DFT-PBE gives CrNaP2S7 in C2 (under biaxial strain of +1.2% in the (001) plane) a longest P bond length in the first coordination shell of 2.145 angstrom and a lattice strain perpendicular to the (001) planes of -0.646 %.

DFT-PBEsol predicts that As2Ga3P in Pmm2 (under biaxial strain of +3% in the (100) plane) has a longest P bond length in the first coordination shell of 2.426 angstrom and a lattice strain perpendicular to the (100) planes of -1.363 %.

PBE+D3(BJ) gives ZrPtP2Cl2 in Pm (-0.5% uniaxial strain along [100]) a longest P bond length in the first coordination shell of 2.735 angstrom and an average transverse strain of 0.235 %.

DFT-PBEsol predicts that Ga3InP4 in Cm (under biaxial strain of +1.2% in the (100) plane) has a longest P bond length in the first coordination shell of 2.534 angstrom and a lattice strain perpendicular to the (100) planes of -0.578 %.

DFT-PBEsol gives AsGa4P2Sb in Cm (under biaxial strain of -2.4% in the (001) plane) a longest P bond length in the first coordination shell of 2.399 angstrom and a lattice strain perpendicular to the (001) planes of 1.776 %.

DFT-PBEsol gives Al7GaN4P4 in Pm (external pressure of 4 GPa) a longest P bond length in the first coordination shell of 2.424 angstrom and a change in cell volume of -3.168 %.

DFT-PBEsol gives Al3As2In3P4 in Cm (under biaxial strain of -0.8% in the (010) plane) a longest P bond length in the first coordination shell of 2.556 angstrom and a lattice strain perpendicular to the (010) planes of 0.609 %.

PBE+D3(BJ) predicts that SiPBr in Ima2 has a longest P bond length in the first coordination shell of 2.155 angstrom.

DFT-PBE gives Al7InN4P4 in Cm (under biaxial strain of +2% in the (010) plane) a longest P bond length in the first coordination shell of 2.451 angstrom and a lattice strain perpendicular to the (010) planes of -1.145 %.

DFT-PBE predicts that AsO10PSb2 in C2 (-2.25% uniaxial strain parallel to [001]) has a longest P bond length in the first coordination shell of 1.559 angstrom and an average transverse strain of 0.164 %.

DFT-r2SCAN gives B6N5P in Cm (under biaxial strain of +1% in the (010) plane) a longest P bond length in the first coordination shell of 1.862 angstrom and a lattice strain perpendicular to the (010) planes of -0.236 %.

DFT-PBEsol gives Al2GaP3 in Cc (+1.5% biaxial strain in the (001) plane) a longest P bond length in the first coordination shell of 2.391 angstrom and a lattice strain perpendicular to the (001) planes of -0.779 %.

DFT-PBE predicts that AsIn3P2 in Imm2 (+4.5% uniaxial strain parallel to [100]) has a longest P bond length in the first coordination shell of 2.632 angstrom and an average transverse strain of -1.181 %.

DFT-PBE gives As3In4P in Pmm2 (under biaxial strain of +1.2% in the (001) plane) a longest P bond length in the first coordination shell of 2.621 angstrom and a lattice strain perpendicular to the (001) planes of -1.379 %.

DFT-PBE gives AsGa2P2Sb in Imm2 (under biaxial strain of -1% in the (100) plane) a longest P bond length in the first coordination shell of 2.379 angstrom and a lattice strain perpendicular to the (100) planes of 0.456 %.

DFT-PBE predicts that CrCsP2Se7 in C2 (-0.5% uniaxial strain parallel to [100]) has a longest P bond length in the first coordination shell of 2.325 angstrom and an average transverse strain of 0.156 %.